Computed values

1. Y3CrS6 (Pnnm): r2SCAN electron effective mass along the c axis 0.33 m_e, effective mass of electrons along the crystallographic a axis 0.63 m_e, b-axis electron effective mass 0.65 m_e